Computed values

3C-SiC, tin incorporated on the carbon sublattice, charge +3, 3 unpaired electrons; PBEsol (remark: its small supercell probably lowers the symmetry; from a small supercell, whose images affect the defect strongly); nearest-neighbor Sn–Si distance (4 Si atoms) 2.37 Å; Sn–Si bond-stretching stiffness for each of the 4 Si atoms closest to Sn 12.4 eV/Å²